Calculated properties

Q: What does r²SCAN+rVV10 with HSE06 band edges give for the LiF(100)/CaCl2(010) heterojunction?
A: The valence offset (film less substrate) is -2.32 eV and the conduction offset (film less substrate) is 2.49 eV.

Q: What does r²SCAN+rVV10 with HSE06 band edges give for the SrTiO3(100)/RbN3(001) heterojunction?
A: The valence offset (film less substrate) is -0.366 eV and the conduction offset (film less substrate) is -2.59 eV.

Q: What does r²SCAN+rVV10 with HSE06 band edges give for Fm-3m CaF2(111) on Pc Ag2ZnSiS4(010)?
A: The valence offset (film less substrate) is -4.11 eV and the conduction offset (film less substrate) is 2.41 eV.

Q: What does r²SCAN+rVV10 with HSE06 band edges give for the Zn2SnO4(010) [spinel (110)]/ZnGa2O4(110) heterojunction?
A: The valence offset (film less substrate) is 1.74 eV and the conduction offset (film less substrate) is 0.140 eV.

Q: What does r²SCAN+rVV10 with HSE06 band edges give for the ZnO(11-20)/AgAlTe2(101) heterojunction?
A: The valence offset (film less substrate) is -1.93 eV and the conduction offset (film less substrate) is -1.37 eV.

Q: What does r²SCAN+rVV10 with HSE06 band edges give for Pnma LaScO3(001) on F-43m InP(110)?
A: The valence offset (film less substrate) is -2.43 eV and the conduction offset (film less substrate) is 2.03 eV.

Task: estimate the r²SCAN+rVV10 with HSE06 band edges result for the Si(110)/YScO3(100) heterojunction.
Answer: valence offset (film less substrate) 4.31 eV and conduction offset (film less substrate) -0.874 eV

Task: estimate the r²SCAN+rVV10 with HSE06 band edges result for Fd-3m ZnCr2O4(110) on P4mm BaTiO3(110), fit 3.
Answer: valence offset (film less substrate) 1.24 eV and conduction offset (film less substrate) 2.21 eV

Q: What does r²SCAN+rVV10 with HSE06 band edges give for Fm-3m KI(110) on R-3c RhF3(10-14)?
A: The valence offset (film less substrate) is 0.756 eV and the conduction offset (film less substrate) is 2.26 eV.

Task: estimate the r²SCAN+rVV10 with HSE06 band edges result for the NaF(100)/CsS(101) heterojunction, fit 2.
Answer: valence offset (film less substrate) -4.25 eV and conduction offset (film less substrate) 1.88 eV

Q: What does r²SCAN+rVV10 with HSE06 band edges give for the LaOCl(001)/rhombohedral InSe(0001) heterojunction?
A: The valence offset (film less substrate) is -2.28 eV and the conduction offset (film less substrate) is 2.20 eV.

Q: What does r²SCAN+rVV10 with HSE06 band edges give for the ZrS3(001)/HfS3(001) heterojunction?
A: The valence offset (film less substrate) is -0.0159 eV and the conduction offset (film less substrate) is 0.0124 eV.

Task: estimate the r²SCAN+rVV10 with HSE06 band edges result for the SnS2(0001)/AgGaS2(110) heterojunction.
Answer: valence offset (film less substrate) -0.803 eV and conduction offset (film less substrate) -0.791 eV

Task: estimate the r²SCAN+rVV10 with HSE06 band edges result for the Bi12SiO20(110)/Sc2O3(110) heterojunction.
Answer: valence offset (film less substrate) 0.730 eV and conduction offset (film less substrate) -1.59 eV

Q: What does r²SCAN+rVV10 with HSE06 band edges give for the hexagonal CdS(10-10)/Ag2ZnSnS4(103) heterojunction?
A: The valence offset (film less substrate) is -0.720 eV and the conduction offset (film less substrate) is 0.146 eV.

Task: estimate the r²SCAN+rVV10 with HSE06 band edges result for the CdCl2(0001)/hexagonal BN(0001) heterojunction.
Answer: valence offset (film less substrate) -2.07 eV and conduction offset (film less substrate) -2.73 eV

Task: estimate the r²SCAN+rVV10 with HSE06 band edges result for the Mg2Ge(111)/Ge(111) heterojunction.
Answer: valence offset (film less substrate) -0.459 eV and conduction offset (film less substrate) -0.708 eV

Task: estimate the r²SCAN+rVV10 with HSE06 band edges result for the zinc-blende BN(100)/PrOI(001) heterojunction (remark: 4f levels left out).
Answer: valence offset (film less substrate) 0.423 eV and conduction offset (film less substrate) 1.89 eV

Task: estimate the r²SCAN+rVV10 with HSE06 band edges result for the AgI(110)/HfSiO4(101) heterojunction.
Answer: valence offset (film less substrate) 1.80 eV and conduction offset (film less substrate) -3.22 eV

Q: What does r²SCAN+rVV10 with HSE06 band edges give for the hexagonal CdS(10-10)/Pb3O4(110) heterojunction?
A: The valence offset (film less substrate) is -0.484 eV and the conduction offset (film less substrate) is -0.0345 eV.

Q: What does r²SCAN+rVV10 with HSE06 band edges give for C2/m MgMoO4(110) on R3m InSe(0001)?
A: The valence offset (film less substrate) is -2.19 eV and the conduction offset (film less substrate) is 1.80 eV.

Task: estimate the r²SCAN+rVV10 with HSE06 band edges result for the CaTe(100)/RuTe2(100) heterojunction.
Answer: valence offset (film less substrate) 0.141 eV and conduction offset (film less substrate) 1.46 eV

Task: estimate the r²SCAN+rVV10 with HSE06 band edges result for the Er2O2Se(0001)/CaWO4(112) heterojunction (remark: 4f levels left out).
Answer: valence offset (film less substrate) 2.69 eV and conduction offset (film less substrate) 0.0823 eV

Task: estimate the r²SCAN+rVV10 with HSE06 band edges result for the CaO(100)/La3TaO7(100) heterojunction.
Answer: valence offset (film less substrate) -0.0884 eV and conduction offset (film less substrate) 0.296 eV